PBEsol gives Mg<sub>2</sub>CuAl in Amm2 (remark: without LO-TO splitting) an ω<sub>max</sub>(Γ) of 340 cm⁻¹.